ωB97X-D3(BJ) run on gaseous PdH2⁻, doublet, anion of: palladium dihydride finished: centre-to-ligand Pd–H distance = 1.705 Å, H–Pd–H angle = 180 °